Computed values

GGA-PBEsol gives Y3Ir2AgIn3 [P-62m, #189] (remark: doubtful) a DOS within ~0.2 eV of E_F of 0.589 states/eV per atom.

GGA-PBEsol gives RaAg2SnS4 [I222, #23] a transverse acoustic velocity v_T in polycrystalline form of 1.618 km/s and a Debye temperature from elastic constants of 184.0 K.

optB88-vdW predicts that Li2RhGa [F-43m, #216] has a DOS within ~0.4 eV of E_F of 0.315 states/eV per atom.

PET-MAD-S 1.6 (machine-learned potential) predicts that TaVB3 [Cmcm, #63] (remark: without LO-TO splitting) has a highest-frequency Γ mode without LO–TO splitting of 828 cm^-1.

BLYP predicts that Rb2NiS2 [Immm, #71] has a ΔH_f of -0.86 eV per atom.

LDA gives SnS [P2_1/m, #11] a calculated HOMO-LUMO energy gap ΔE_HL of 0.200 eV.

HSE06+D3(BJ) predicts that a neutral Ga-on-Al antisite in Ga3AlSe2S2 [P3m1] (32-atom cell, from the pure elements) (remark: doubtful: it includes the strain energy of another functional's geometry) has a formation energy of 0.40 eV.

GGA-PBEsol predicts that the Nb2Co (101) surface [I4/mcm, #140] (9.6 Å film) has a calculated bandgap of 0.00 eV.

sX-LDA predicts that the In3Al2P3As2 (100) surface [Imm2, #44] (6.1 Å film) has a calculated direct band gap of 1.049 eV.

GGA-PBEsol predicts that the point defect Fe_Cr (site 1 of 2) in CaCrF5 [C2/m, #12] (1 in 4) (remark: doubtful) has a calculated largest E_g near the Fermi energy of 0.563 eV.

HISS predicts that Cs2PdSb2 [Cmcm, #63] has a calculated bandgap of 1.41 eV.

rMS-RPBEl predicts that a (001)-cut slab of BaSnBi2 (about 9 Å thick (on the ordered crystal's own axes), with Sb for the outermost Bi) has a DOS within ~0.2 eV of E_F of 0.621 states/eV per atom.